Calculated properties

Calculations on Al at the Σ3 (111)[1-10] STGB of W (bcc) (solute concentration per unit boundary area: 1.44 nm⁻²) with r²SCAN (remark: this method missed its lab check) yield a segregation energy at the most stable site, relative to the most stable site in bulk W (negative = bound) of -0.44 eV.